[r2SCAN] diamond cubic Si, carbon at a substitutional site paired with sulfur at a substitutional site (C_Si–S_Si), charge state 0, C_3v symmetry: mean distance from C to 3 Si neighbours (for the defect's C, 64-site cell, one k-point) = 1.872 Å, mean distance from S to 3 Si neighbours (for the defect's S, 64-site cell, one k-point) = 2.315 Å, net spin moment = 0 μB